Hf2PdCu2 in P4/mbm, (100) surface, 6.8 Å film | HSE06 | WF: 3.73 eV